With HISS, we obtain for V_O defect in amorphous In-Ga-Zn oxide, In/Ga/Zn = 5/1/3 (21 sampled electron trap sites, EF at the CBM) (remark: a learned potential made the glass; not checked against measurements) a share of sites whose stable charge is +2 of 52 % and a share of sites whose stable charge is 0 of 48 %.

Calculations on a-Ga₂O₃ containing one V_O (32 sampled electron trap sites, EF at the CBM) with hybrid DFT (HSE06) (remark: a learned potential made the glass; not checked against measurements) yield a share of sites whose stable charge is +2 of 6 %.

With hybrid DFT (HSE06), we obtain for oxygen vacancy in amorphous indium–tin oxide (In:Sn atomic ratio 9:1) (20 sampled electron trap sites, EF at the CBM) (remark: a learned potential made the glass; not checked against measurements) a share of sites whose stable charge is +2 of 100 %.